crystal  system  functional  remark  result
MoS2 (5 layers) in stacking configuration AbA→BcB→CaC→AbA→BaB  sites lettered from the bottom, anions in capitals  rev-vdW-DF2  not checked against measurements; this method probably binds layers somewhat too strongly  interlayer binding energy (per interface) 22.69 meV/Å²
bilayer of WSiGeN4 (N-Ge-N-W-N-Si-N from the bottom) on WSiGeN4 (N-Si-N-W-N-Ge-N from the bottom) sliding from AbBcBbA BaAcAaB to AbBcBbA CbBaBbC stacking  sites lettered from the bottom, anions in capitals  optB86b-vdW  not checked against measurements; this method probably binds layers somewhat too strongly  interlayer binding energy (in AbBcBbA BaAcAaB stacking) 28.05 meV/Å²; sliding barrier (out of AbBcBbA BaAcAaB stacking) 33.53 meV per unit cell; sliding barrier per area (out of AbBcBbA BaAcAaB stacking) 4.426 meV/Å²; sliding barrier (out of AbBcBbA CbBaBbC stacking) 1.83 meV per unit cell
5-layer stack of BN in Ab Ca Ab Bc Ca stacking  sites lettered from the bottom, anions in capitals  rev-vdW-DF2  not checked against measurements; this method probably binds layers somewhat too strongly  interlayer binding energy (per interface) 21.32 meV/Å²
5-layer MoSe2 film, AbA–CaC–BcB–CaC–AbA stacked from the bottom  sites lettered from the bottom, anions in capitals  DFT-LDA  not checked against measurements; the LDA lacks long-range dispersion  interlayer binding energy (per interface) 12.86 meV/Å²
stack of MoSe2, WSe2 and WSe2 (bottom to top) in AbA BcB CaC stacking  sites lettered from the bottom, anions in capitals, strained to a common lattice  rev-vdW-DF2  not checked against measurements; sensitive to the choice of valence shells  interlayer binding energy (per interface) 22.39 meV/Å²
ZrSSe (Se-Zr-S from the bottom) on ZrSe2 bilayer as its top layer slides from the AbC AcB into the AbC BaC stacking  sites lettered from the bottom, anions in capitals, strained to a common lattice  DFT-LDA  not checked against measurements; rough, as the gap is nearly or fully closed; the LDA lacks long-range dispersion  interlayer binding energy (in AbC AcB stacking) 12.72 meV/Å²
few-layer WS2 (N = 3) with AbA CaC AcA stacking order  sites lettered from the bottom, anions in capitals  rev-vdW-DF2  not checked against measurements; this method probably binds layers somewhat too strongly  interlayer binding energy (per interface) 22.60 meV/Å²
a bilayer of boron phosphide on WSSe (Se-W-S from the bottom) sliding from AbA Ba to AbA Cb stacking  sites lettered from the bottom, anions in capitals, strained to a common lattice  optB86b-vdW  not checked against measurements; sensitive to the choice of valence shells  interlayer binding energy (in AbA Cb stacking) 24.87 meV/Å²; sliding barrier (out of AbA Cb stacking) 27.91 meV per unit cell; sliding barrier per area (out of AbA Cb stacking) 3.107 meV/Å²; sliding barrier (out of AbA Ba stacking) 0.44 meV per unit cell; peak interlayer shear stress (out of AbA Cb stacking) 576 MPa